Calculated properties

bare molybdenum(110) versus amorphous SiO₂, OH coverage 4.1 nm⁻², initial uptake of HfI4 with no inhibitor, precursor gas at 10 Pa | transition-state theory on rev-vdW-DF2//r2SCAN+rVV10 (no better than guessing on published processes) (remark: this method missed its lab check on sticking probabilities; first steps on ideal surfaces, not a film's selectivity; one patch of a glass that a learned potential made; the reference surface relaxed to a lower form; the slab has a lower form; this approach missed its lab check on selectivity; uptake on Mo(110) may be too high) | log10 of the uptake rate on Mo(110) over that on SiO2 (150 °C): 0.0 | log10 of the uptake rate on Mo(110) over that on SiO2 (250 °C): 0.0 | log10 of the uptake rate on Mo(110) over that on SiO2 (350 °C): 0.2
gas-phase reaction RuCpEt(CO)2 + SiH4 → RuCpH(CO)2 + SiH3Et | ωB97M-V (remark: the program warned about an electronic state) | magnitude of the transition state's imaginary frequency: 569 cm-1 | Si-H distance in the transition state (breaking bond): 1.568 Å | Ru-C distance in the transition state (breaking bond): 3.003 Å | Ru-H distance in the transition state (forming bond): 2.215 Å | C-Si distance in the transition state (forming bond): 2.364 Å
β-Si₃N₄(0001) surface with 6.0 NH₂/nm² and 6.0 NH/nm², reaction N-H* + Hf(NEtMe)4 → N-Hf(NEtMe)3* + HNEtMe (first ligand exchange), periodic surface cell, 1.50 nm² | r2SCAN+rVV10 (remark: this method missed its lab check on barriers) | activation barrier (from the adsorbed state): 0.87 eV | transition-state energy (relative to the separated reactants): -0.11 eV | reverse barrier (from the adsorbed products): 0.38 eV
Cu (space group Fm-3m), in tension along [221], other stresses relaxed | DFT (r2SCAN) | Young's modulus (at small strain): 193 GPa
bare (110) face of molybdenum, reaction [C5H7O2]* + Mo(NMe2)4 → NMe2* + [C5H7O2]Mo(NMe2)3* (Mo(NMe2)4 = tetrakis(dimethylamido)molybdenum) at a full inhibitor layer of acetylacetone (enol) (bound by Hacac → C5H7O2* + ½ H2; 3.3 per nm²), surface cell area 1.54 nm², p = 10 Pa | transition-state theory on optB88-vdW//r2SCAN+rVV10 (remark: not checked against measurements; from a constrained structure, not a true saddle; with estimated vibrations) | log10 of the rate constant of the reaction from the adsorbed state in s⁻¹ (250 °C): -34.9
gas-phase reaction Sn(OtBu)4 + H2O → Sn(OH)(OtBu)3 + tBuOH | ωB97M(2)//PBE0-D3(BJ) (remark: not checked against measurements) | reaction enthalpy at 298 K: 12.2 kJ/mol
As substituting for Si at the Σ9 (221)[1-10] symmetric tilt grain boundary in fluorite CoSi2, optimal segregation site, A = 1.27 nm² per solute atom | DFT (r2SCAN) | shortest As-Co distance from the solute: 2.25 Å | shortest As-Si distance from the solute: 2.34 Å | Bader charge of the As solute: -0.42 e | Voronoi volume of the As solute: 15.1 Å³
perovskite-phase SrTiO₃, (110) film clamped to the lattice of SrIrO3, space group Cc, pseudocubic axes a ≤ b, single domain at 0 K and fixed strain | r2SCAN+rVV10 with PBEsol's Born charges and ε∞ (remark: this method missed its lab check; a very soft mode makes the permittivity uncertain normal to the film; the cell is polar, so this may be a frozen ferroelectric's response; its symmetry isn't settled; omits the quantum motion that keeps real SrTiO3 non-polar) | lowest principal static permittivity: 87.6 | middle principal static permittivity: 580 | highest principal static permittivity: 1380